Computed values

PBEsol gives zinc at the iron position (ZnFe) in ScCoFeGe2 [I-4m2] (1 in 5) a substitution energy of 0.7 eV.

HSE06+D3(BJ) gives a freestanding sheet of SbSeO [C2] (1 layer) a calculated direct gap Eg,dir of 2.241 eV.

PBEsol gives Li substituting for Zn in LaZnSi [P-6m2] (1 in 8) a substitution energy of 0.7 eV.

rev-vdW-DF2 predicts that a neutral lithium interstitial defect (Li_i) in Pt5S4Se6 [P3m1] (60-atom cell, from the pure elements) (remark: doubtful: it includes the strain energy of another functional's geometry) has an energy of formation of -1.1 eV.